DFT results

1. ZnFe4Ta (space group No. 216), neutral v_Zn defect, 24 atoms per supercell: OFR2 density of states N(E) averaged over approximately EF ± 0.4 eV 0.698 states/eV per atom, degree of spin polarisation around EF 0.00 %, total spin moment ms of the cell 24.94 Bohr magnetons, largest single-site spin moment (m_max) 1.863 Bohr magnetons
2. YRb2CsI6 (space group No. 146), Te_I defect (site 1 of 2), 1/18 substitution: MS-B86bl total spin moment ms of the cell 1 Bohr magnetons, largest single-site spin moment (m_max) 0.424 Bohr magnetons